Simulation summary

## Co3Fe4 (R3), P = 10 GPa
r2SCAN meta-GGA results
net magnetic moment μ: 2.2 μ_B/atom

## Mg3Zn3SSe5 (P3m1)
DFT (PBE) results
remark: doubtful: it includes the strain energy of another functional's geometry
ΔHf: -1.0 eV atom⁻¹

## ordered Si0.5Sn0.5 (Cm), (001)-plane biaxial strain: +3%, cell clamped out of plane
revTPSS results
average in-plane stress (tensile positive): 3.753 GPa

## MoO9W2 (Cmmm)
DFT (PBE) results
remark: doubtful: the gap is so narrow that the bands may be inverted
harmonic average of the effective mass of holes over crystal directions: 1.909 m0

## Fe2B (I4/mcm)
DFT-LDA results
a: 4.944 angstrom
density ρ: 8.235 g/cm^3
average nearest-neighbor distance ⟨dNN⟩: 2.081 angstrom
observed: a = 5.1, c = 4.24 Å (CuAl2 type (C16)), density 7.3 g/cm³ (tetragonal)

## K3O8Ta (I-42m), biaxially strained by +0.75% in the (001) plane
r2SCAN meta-GGA results
lowest zone-center optical phonon frequency (negative if imaginary): 42.91 1/cm
ε∞ (isotropic average): 2.592
direction-averaged n(0): 1.610
optical anisotropy Δn (ne − no): 0.019

## Ir3O8Ru (R-3), biaxially strained by +3% in the (11-20) plane
DFT (PBE) results
remark: doubtful
near-Fermi-level density of states (DOS, window half-width ≈ 0.4 eV): 0.629 states/eV per atom

## ordered Ga0.75Al0.25P (P-4m2)
GW (G0W0@PBE) results
calculated minimum direct energy gap: 2.163 eV